First-principles data

r2SCAN+rVV10 run on film of Na2Se (111) on GaAs (100), coincidence cell 4 finished: work of separation = 0.494 J/m², shortest distance across = 2.46 Å, interface dipole = -1.85 eV